Calculated properties

crystal & space group & method & result \\
\hline
Pb$_3$Na$_2$Te$_4$ & C2/m & r²SCAN+rVV10 & electron effective mass at 16° from the normal to the bc plane 0.21 m_0; effective mass m$_n$* for electrons 16° away from the c axis 1.6 m_0; conduction-band effective mass along b 4.5 m_0 \\
SnAg$_2$SrSe$_2$S$_2$ & C2 & r²SCAN+rVV10 & electron effective mass m$_e$* along the c direction 0.19 m_0; electron effective mass perpendicular to the bc plane 0.30 m_0; conduction-band effective mass along b 0.44 m_0 \\
SrCaS$_2$O$_8$ & P-3m1 & r2SCAN & ab-plane effective electron mass 0.74 m_0; electron effective mass m$_e$* along the c direction 0.68 m_0 \\
CuK$_2$P & Cmcm & r²SCAN+rVV10 & electron effective mass m$_e$* along the c direction 0.21 m_0; a-axis electron effective mass 0.76 m_0; conduction-band effective mass along b 0.83 m_0 \\
C$_8$H$_6$N$_2$ & P2$_1$2$_1$2$_1$ & r²SCAN+rVV10 & conduction-band effective mass along b 5.4 m_0; a-axis electron effective mass 31 m_0; electron effective mass m$_e$* along the c direction 44 m_0 \\
Co$_3$N$_{22}$H$_8$ & P2$_1$/c & r2SCAN & conduction-band effective mass along b 6.6 m_0; effective mass m$_n$* for electrons 9° away from the c axis 9.2 m_0; electron effective mass at 9° from the normal to the bc plane 49 m_0 \\
Li$_3$GaB$_2$O$_6$ & P-1 & r2SCAN & m$_e$* at 14° from [1−1−1] 0.54 m_0; electron effective mass at 23° from the normal to the bc plane 0.65 m_0; m$_e$* at 14° from [01−1] 0.78 m_0 \\
Ag$_2$P$_3$ & C2/m & r2SCAN & m$_e$* at 5° from [101] 0.11 m_0; m$_e$* at 10° from [10−1] 0.59 m_0; conduction-band effective mass along b 0.79 m_0 \\
C$_3$H$_7$NO$_4$ & Pna2$_1$ & r²SCAN+rVV10 & conduction-band effective mass along b 2.5 m_0; a-axis electron effective mass 6.2 m_0; electron effective mass m$_e$* along the c direction 9.7 m_0 \\
InScCs$_2$Br$_6$ & R-3 & r²SCAN+rVV10 & ab-plane effective electron mass 2.7 m_0; electron effective mass m$_e$* along the c direction 3.8 m_0 \\
Ag$_3$Tb$_2$CsSe$_5$ & Cmcm & r²SCAN+rVV10 & conduction-band effective mass along b 0.20 m_0; a-axis electron effective mass 0.25 m_0; electron effective mass m$_e$* along the c direction 0.30 m_0 \\
Na2NbI6 & R-3 & r²SCAN+rVV10 & ab-plane effective electron mass 1.6 m_0; electron effective mass m$_e$* along the c direction 2.2 m_0 \\
Re$_2$SrBa$_3$N$_6$ & P-3m1 & r2SCAN & ab-plane effective electron mass 1.4 m_0; electron effective mass m$_e$* along the c direction 18 m_0 \\
K$_3$CsSe$_2$ & Pmc2$_1$ & r²SCAN+rVV10 & electron effective mass m$_e$* along the c direction 0.30 m_0; conduction-band effective mass along b 0.31 m_0; a-axis electron effective mass 0.31 m_0 \\
FeAmO3 & Pnma & r²SCAN+U & conduction-band effective mass along b 6.6 m_0; electron effective mass m$_e$* along the c direction 7.1 m_0; a-axis electron effective mass 9.3 m_0 \\
NpSc$_2$K$_2$O$_6$ & C2/m & r2SCAN & conduction-band effective mass along b 3.3 m_0; effective electron mass at 3° to the a direction 5.5 m_0; electron m* at 3° relative to the a–b plane normal 37 m_0 \\
Cr$_3$Mn$_3$O$_8$ & C2/m & r²SCAN+U & electron effective mass m$_e$* along the c direction 1.4 m_0; conduction-band effective mass along b 1.8 m_0; electron effective mass perpendicular to the bc plane 9.3 m_0 \\
Zn$_2$NBr & Pnma & r2SCAN & electron effective mass m$_e$* along the c direction 0.24 m_0; conduction-band effective mass along b 0.24 m_0; a-axis electron effective mass 0.26 m_0 \\
Cu$_2$EuSrSe$_2$F$_2$ & P4mm & r2SCAN & ab-plane effective electron mass 0.25 m_0; electron effective mass m$_e$* along the c direction 0.39 m_0 \\
ScPoBr & Pmmn & r²SCAN+rVV10 & conduction-band effective mass along b 0.64 m_0; a-axis electron effective mass 1.0 m_0; electron effective mass m$_e$* along the c direction 2.9 m_0 \\
Pa$_2$TlRb$_3$Se$_6$ & C2/m & r²SCAN+rVV10 & conduction-band effective mass along b 7.4 m_0; electron m* at 21° relative to the a–b plane normal 23 m_0 \\
InBa$_2$F$_8$ & C2/m & r2SCAN & electron effective mass m$_e$* along the c direction 2.2 m_0 \\
SnAu$_2$SrSe$_4$ & I222 & r²SCAN+rVV10 & a-axis electron effective mass 0.29 m_0; conduction-band effective mass along b 0.46 m_0; electron effective mass m$_e$* along the c direction 0.64 m_0 \\
CdBa$_2$S$_2$F$_2$ & P-4m2 & r2SCAN & ab-plane effective electron mass 0.35 m_0; electron effective mass m$_e$* along the c direction 0.65 m_0 \\